Simulation summary

r²SCAN on r²SCAN+rVV10 geometries run on (101) face of alpha-cristobalite (SiO2) bearing 4.9 NH2 groups per square nanometer, surface N atom (bonded to 2 H, and to O of the adsorbate; accepting an H bond from N, donating an H bond to N; 0.4 Å above the adsorbate-free surface's top heavy atom) beside reacted atomic O (turned into H2NO (with NH2 from the slab, on Si)), areal coverage of 0.61 per square nanometer (remark: one of several forms of this termination; the surface is metastable, as it has a lower form; other products may be lower) finished: ground-state Bader charge of N = -0.65 e, atoms-in-molecules (AIM) charge on N with the core vacancy present and its charge counted = -0.76 e
r²SCAN run on h-BN in P63/mmc, (Si_{B} + Si_{B}) complex, defect charge 0, lattice constants taken from experiment finished: QTAIM charge of a single N atom 0.9 Å away from the defect centre = -2.29 e, QTAIM charge of a single N atom 2.0 Å away from the defect centre = -2.26 e, QTAIM charge of a single N atom 2.1 Å away from the defect centre = -2.25 e, QTAIM charge of a single B atom 2.2 Å away from the defect centre = 2.23 e, QTAIM charge of a single N atom 2.7 Å away from the defect centre = -2.25 e, QTAIM charge of a single N atom 2.8 Å away from the defect centre = -2.24 e
r²SCAN run on wurtzite AlN in P63mc, Be on Al's site next to Sc on Al's site, charge -1, atom: N with 1 Be at 1.78 Å, 2 Al at 1.84 Å and 1 Sc at 2.01 Å, 1.8 Å from the defect finished: ground-state Bader charge of N = -2.23 e, defect-induced change in the Bader charge on nitrogen = 0.17 e
r²SCAN run on TaN(001)/m-HfO2(001)/TaN(001) stack, N atom (bonded to 3 Ta at 2.06 to 2.68 Å and 2 Hf at 2.10 to 2.15 Å; 0.8 Å from the defect's centre; 1.5 Å into the monoclinic HfO2(001) from the electrode's outer plane) at an O vacancy (1.9 Å into the monoclinic HfO2(001) from the electrode's outer plane) in a stack (remark: one small model of the interface; the stack has a lower, rebuilt form; atoms move off their sites) finished: ground-state Bader charge of N = -1.73 e, number of extra electrons on the core-ionised atom in bands within approximately 1 eV of the Fermi level = 0.00
r²SCAN run on beta-Si3N4 in P63/m, (Ge_{Si} + v_{N}) complex, charge state +3, at the N site with 3 Si neighbors at 1.73 Å finished: QTAIM charge of a single N atom 2.0 Å away from the defect centre = -1.99 e, N Bader charge (mean of 2 atoms, 2.1 Å from defect centre) = -2.00 e, N Bader charge (mean of 3 atoms, 3.0 Å from defect centre) = -2.32 e, Si Bader charge (mean of 2 atoms, 3.2 Å from defect centre) = 2.98 e, QTAIM charge of a single N atom 3.4 Å away from the defect centre = -2.32 e, Si Bader charge (mean of 2 atoms, 3.5 Å from defect centre) = 3.12 e
r²SCAN run on Al3Nb in I4/mmm, point defect N_{i}, ground-state configuration, N adjacent to 5 Al and 1 Nb finished: N Bader charge = -2.67 e, V_Bader(N) = 14.0 Å3
r²SCAN on r²SCAN+rVV10 geometries run on bare, unpassivated (100) TiN, surface N atom (bonded to 5 Ti, and to Hf of the adsorbate; 0.2 Å above the adsorbate-free surface's top heavy atom) beside intact adsorbed Hf(NEtMe)4, areal coverage of 0.56 per square nanometer finished: ground-state Bader charge of N = -1.88 e, atoms-in-molecules (AIM) charge on N with the core vacancy present and its charge counted = -1.55 e
r²SCAN on r²SCAN+rVV10 geometries run on uncovered, distorted (100) face of TaN in its cubic phase, N atom (bonded to 2 C and Si, and to Ta of the surface; one of 2 alike) of intact adsorbed SiH2(NEt2)2, areal coverage of 0.65 per square nanometer (remark: the thin slab distorts; the surface is metastable, as it has a lower form) finished: ground-state Bader charge of N = -1.47 e
r²SCAN run on GaN, (Be_{Ga} + Si_{Ga}) complex, in the q = 0 charge state finished: QTAIM charge of a single N atom 1.0 Å away from the defect centre = -1.96 e, QTAIM charge of a single N atom 2.0 Å away from the defect centre = -1.74 e, N Bader charge (mean of 2 atoms, 2.4 Å from defect centre) = -1.86 e, Ga Bader charge (mean of 4 atoms, 2.7 Å from defect centre) = 1.61 e, N Bader charge (mean of 2 atoms, 2.9 Å from defect centre) = -1.74 e, QTAIM charge of a single N atom 3.3 Å away from the defect centre = -1.85 e
r²SCAN on r²SCAN+rVV10 geometries run on adsorbate-free Co (0001) facet, N atom (bonded to 3 C; one of 2 alike) of intact adsorbed 1,3-dimethylimidazol-2-ylidene, areal coverage of 1.19 per square nanometer finished: ground-state Bader charge of N = -1.33 e
r²SCAN on r²SCAN+rVV10 geometries run on hydroxyl-covered anatase TiO2(001) with a terminal OH density of 4.7 × 10¹⁴ cm⁻², N atom (bonded to 2 C) of intact adsorbed 1,2,4-triazole, areal coverage of 0.78 per square nanometer (remark: the real surface's full reconstruction is left out) finished: ground-state Bader charge of N = -1.25 e, atoms-in-molecules (AIM) charge on N with the core vacancy present and its charge counted = -1.10 e, screening electrons gained by the adsorbate with the core hole (Bader count, which overstates charge transfer) = 0.13